Simulation summary

When SnGeSi (space group No. 156) (-3% uniaxial strain along [11-20]) is calculated with PBEsol, the cell volume per atom is 25 Å3/atom.
When a freestanding sheet of zirconium platinum sulfide ZrPtS4 (-1% uniaxial strain in its plane, at right angles to a shortest lattice vector) is calculated with PBE, the conduction band minimum below the vacuum level is 5.3 eV.
When gamma-silicon nitride (space group No. 227) is calculated with r²SCAN+D4 (remark: doubtful: it includes the strain energy of another functional's geometry), the ΔE relative to P63/m is 143.9 meV/atom.
We ran PBEsol on the niobium tungsten sulfide NbW3S8 (space group No. 25) (+1% biaxial strain in the (010) plane) (remark: doubtful) and found that its density of states N(E) averaged over approximately E_F ± 0.4 eV is 0.227 states/eV per atom.